According to GGA-PBEsol, HfNi3Zn2 [#164] has a N(E) within ~0.4 eV of E_F of 0.610 states/eV per atom, a modulus of rigidity (Hill average) of 28.21 GPa, a VRH Young's modulus of 80.17 GPa, a single-crystal elastic constant C11 of 261.4 GPa, a single-crystal elastic constant C12 of 129.9 GPa and a single-crystal elastic constant C13 of 117.2 GPa.